{"formula": "Sr(VO)2(AsO4)2", "sg": "P212121, no. 19", "xc": "r²SCAN+U", "C44 [GPa]": 28.6, "C55 [GPa]": 56.6, "C66 [GPa]": 58.4}
{"formula": "FeSi4P4", "sg": "P1, no. 1", "xc": "r²SCAN", "shear elastic modulus [GPa]": 100, "Young's modulus [GPa]": 235, "Poisson's coefficient ν": 0.17, "ρ [g/cc]": 3.39, "bulk modulus under hydrostatic loading [GPa]": 120, "A^U": 0.37}
{"formula": "intermetallic Y4CoZn", "sg": "C2/c, no. 15", "xc": "r²SCAN", "closest Y–Co contact distance [angstrom]": 2.72, "closest Y–Zn contact distance [angstrom]": 3.04}
{"formula": "NaGd2TaO6", "sg": "P21/c", "case": "155Gd Mössbauer spectrum", "xc": "r²SCAN", "δ(Gd) relative to the SmPd3 source [mm/s]": 0.55, "Mössbauer quadrupole coupling of gadolinium [mm/s]": 8.57, "Vzz at the Gd nucleus [×10²¹ V/m²]": 19.5, "Gd-site field-gradient asymmetry parameter": 0.97}
{"formula": "intermetallic SrAuCd", "sg": "Pnma, no. 62", "xc": "r²SCAN", "hyperbolic bandwidth [eV]": 0.00, "mean imaginary part of the interband dielectric function from 800 to 2500 nm": 33}
{"formula": "intermetallic Mg2Ni3Sn", "sg": "P63/mmc, no. 194", "xc": "r²SCAN", "hyperbolic bandwidth [eV]": 0.00, "mean imaginary part of the interband dielectric function from 800 to 2500 nm": 52}
{"formula": "lithium vanadium oxide (Li4V5O10)", "sg": "P1, no. 1", "xc": "HSE", "maximum absolute local magnetic moment on V (atomic-sphere integration) [Bohr magnetons]": 1.50}
{"formula": "intermetallic HfV2Al4", "sg": "I4/mmm, no. 139", "xc": "r²SCAN", "5d orbital population per Hf atom (occupied states)": 3.2, "mean energy of the filled hafnium 5d states measured from the Fermi level [eV]": -2.09, "3d orbital population per V atom (occupied states)": 4.0, "mean energy of the filled vanadium 3d states measured from the Fermi level [eV]": -1.69, "3p orbital population per Al atom (occupied states)": 2.4, "mean energy of the filled aluminum 3p states measured from the Fermi level [eV]": -3.36}
{"formula": "NiPd2O2(SeO4)", "sg": "C2/c, no. 15", "xc": "r²SCAN+U", "largest sphere-integrated spin magnetic moment [Bohr magnetons]": 1.65}
{"formula": "ScPoBr", "sg": "Pmmn, no. 59", "xc": "r²SCAN shifted to the HSE06 gap + SOC", "theoretical excess of the optical onset over the energy gap [eV]": 0.54, "direct absorption edge (α = 10 μm⁻¹) [eV]": 1.81, "α_dir(589 nm) [per μm]": 30, "ideal solar cell efficiency for a 0.5 μm thick absorber with direct absorption only [%]": 9.9}
{"formula": "silver magnesium fluoride (Ag4MgF6)", "sg": "P4/mnc, no. 128", "xc": "HSE", "theoretical smallest direct band-gap energy Eg,dir [eV]": 2.66, "theoretical SOC-corrected band gap [eV]": 2.59}
{"formula": "cesium thallium neptunium fluoride (CsTlNpF6)", "sg": "P312, no. 149", "xc": "r²SCAN+U", "magnetic moment per atom [μ_B/atom]": 0.33}
{"formula": "C7H11NO8Sr", "sg": "P-1, no. 2", "xc": "r²SCAN+rVV10", "bulk elastic modulus [GPa]": 32}
{"formula": "CoNb2Se4S2", "sg": "C2/m", "xc": "r²SCAN+rVV10", "closest Co–S contact distance [angstrom]": 2.19, "closest Co–Se contact distance [angstrom]": 2.33, "closest Nb–S contact distance [angstrom]": 2.47, "closest Nb–Se contact distance [angstrom]": 2.62}
{"formula": "intermetallic Ni2CuZn6", "sg": "P-3m1, no. 164", "xc": "r²SCAN", "mean net atomic charge of Ni from Bader analysis [e]": -0.33, "mean net atomic charge of Cu from Bader analysis [e]": -0.14, "mean net atomic charge of Zn from Bader analysis [e]": 0.13}
{"formula": "intermetallic CaLaGa2", "sg": "Amm2, no. 38", "xc": "r²SCAN", "nearest-neighbour Ga–Ga distance [angstrom]": 2.63, "closest Ca–Ga contact distance [angstrom]": 3.20, "closest La–Ga contact distance [angstrom]": 3.22}